formula; space group; system; theory; remark; result
Hf0.25Zr0.75O2 in the antipolar orthorhombic Pbca structure with a non-compensated O vacancy content of 1.56% (per O site); -; zero pressure, one Zr24Hf8O63 SQS; r2SCAN meta-GGA; not checked against measurements; "short lattice constant of the pseudocubic cell 5.037 Å; intermediate-length cell edge in the pseudocubic setting 5.080 Å; longest cell edge in the pseudocubic setting 5.259 Å"
InGaZnO4 in the amorphous state; -; "O atom (of a hydroxyl; neighbours Zn at 1.95 Å (which has 4 O), In at 2.11 Å (6 O), In at 2.41 Å (6 O); H at 0.979 Å; 0.98 Å from the defect) at interstitial H (charge +1; as a hydroxyl; nearest metals Zn at 2.3 Å, Zn at 2.5 Å, In at 2.5 Å, In at 2.6 Å and In at 2.8 Å), convolved with a 1 eV broadening function, energies calibrated on the observed peak of ZnO"; r2SCAN with half a core hole; "not checked against measurements; a learned potential made the glass"; "O K-edge absorption cross section at the 1st of 3 peaks 0.83 Mb; absolute height of the 2nd of 3 peaks in the oxygen K-edge absorption spectrum 1.15 Mb; O K-edge XAS peak height (absolute cross section, 3rd of 3 peaks) 0.85 Mb"
Ru; Fm-3m; γ-line for a rigid shift of 1/2[1-10] on the (110) plane; r2SCAN meta-GGA; -; Burgers vector magnitude of the slip 2.677 Å
beta-Si3N4; -; Ge substituting for N, defect charge +1, at the N position coordinated by 3 silicon atoms at 1.73 Å; r2SCAN meta-GGA; "such values missed their lab check; the frozen core may make Si's shifts 10 to 20% too large"; "initial-state Si 2p core-level binding-energy shift relative to the perfect crystal, averaged over 3 atoms 2.2 Å from the defect center 0.01 eV; initial-state Si 2p core-level binding-energy shift relative to the perfect crystal, averaged over 3 atoms 3.1 Å from the defect center 0.93 eV; initial-state Si 2p core-level binding-energy shift relative to the perfect crystal, averaged over 3 atoms 3.7 Å from the defect center 0.64 eV"
AlMe2(OiPr) adsorbed on bare AlN(10-10); -; adsorbed without dissociation, 0.59/nm²; r2SCAN+rVV10; "not checked against measurements; counts from the monomer, though the vapour can be largely dimers; at best metastable, as a reacted form is lower in r2SCAN+rVV10"; adsorption energy E_ads (negative = exothermic) -4.09 eV
P–Nb pair (neutral atoms, isolated); -; lowest potential curve found, separated-atom asymptote set to zero; scalar-relativistic Hartree-Fock; not checked against measurements; "potential energy of interaction with the atoms 0.2 Å apart 11207.0 eV; potential energy of interaction with the atoms 0.25 Å apart 6863.6 eV; potential energy of interaction with the atoms 0.3 Å apart 4487.2 eV; potential energy of interaction with the atoms 0.35 Å apart 3110.2 eV; potential energy of interaction with the atoms 0.4 Å apart 2247.6 eV; potential energy of interaction with the atoms 0.45 Å apart 1622.3 eV"
a free-standing (001) film of 2 cation layers cut from tetragonal (P42/nmc) ZrO2; -; indexed on a 3.6 × 3.6 × 5.2 Å cell, in-plane lattice relaxed, with areas as cut, bare; r2SCAN+rVV10; not checked against measurements; "average bond length d_avg of surface O coordinated to 2 metal atoms 1.96 Å; average Bader charge of 2-fold coordinated surface O -1.23 e; average bond length d_avg of surface O coordinated to 4 metal atoms 2.23 Å; average Bader charge of 4-fold coordinated surface O -1.38 e"
dissociation of adsorbed CH3CH2CH2CH3 into adsorbed CH3CH2CH2CH2 and an adsorbed H atom on Al-terminated γ-TiAl(110); -; -; RPBE//rev-vdW-DF2; -; apparent activation energy relative to the gas-phase reactant 1.95 eV
amorphous SiBCN network in which 8% of the atoms are hydrogen (simulation cell Si28B24N54C8H10); -; reaction Si-C + HBr → Si-Br + H-C of one molecule with one Si-C bond, at one 1.89 Å bond picked for a low transition state and as typical, with the attacked Si bonded to 2 N and 2 C, and the leaving C to 1 B and 3 Si at angles of 81°, 103° and 115° to the bond; r2SCAN+rVV10; "this method missed its lab check on reaction energies; the glass is a bond-switching model; other bonds change too; this glass's gap and easiest reactions may be those of defects; the molecule splits at another bond first"; product-state energy with the free molecule plus empty glass as the zero of energy (negative = more stable) -0.06 eV
Si0.5Ge0.5(100)-(2×1), with one H on each dimer atom; -; etch step (*GeH)(*Si)2SiF + HF(g) → (*GeH)(*Si)SiF2 + *SiH (HF breaking the Si-Si back bond), at the Si that starts bonded to F at 1.62, Si at 2.35, Si at 2.36 and Ge at 2.46 Å, whose 2.36 Å bond breaks, 1.22 nm² cell; transition-state theory on HSE06-D3(BJ)//r2SCAN+rVV10; "r2SCAN+rVV10 missed its lab check on barriers; one random arrangement of the alloy"; "log10 of the forward rate per vacant site (s⁻¹) from the gas at a reactant partial pressure of 1 Torr and 25 °C -18.6; log10 of the forward rate per vacant site (s⁻¹) from the gas at a reactant partial pressure of 1 Torr and 250 °C -9.3; log10 of the forward rate per vacant site (s⁻¹) from the gas at a reactant partial pressure of 1 Torr and 600 °C -4.2; decadic logarithm of the barrier-crossing rate constant in s⁻¹ from the adsorbed state at 25 °C -14.1; decadic logarithm of the barrier-crossing rate constant in s⁻¹ from the adsorbed state at 250 °C -2.7; decadic logarithm of the barrier-crossing rate constant in s⁻¹ from the adsorbed state at 600 °C 3.4"
an isolated pair of neutral O and Bi atoms; -; lowest electronic state found, head-on collision, by centre-of-mass energy; scalar-relativistic CCSD(T); not checked against measurements; "apsis of the collision at 300 eV 0.732 Å; apsis of the collision at 1000 eV 0.511 Å"
t-Hf0.5Zr0.5O2:In (P42/nmc) with 18.8% In on the cation sublattice and 4.69% charge-compensating V_O on the O sublattice; -; zero pressure, one Hf13Zr13In6O61 SQS; r2SCAN+rVV10; "the tetragonal cell is distorted, and is tetragonal only on average; nearer to cubic than to tetragonal"; "effective coordination number of oxygen 3.5; mean interatomic distance from O to its bonded neighbors 2.155 Å"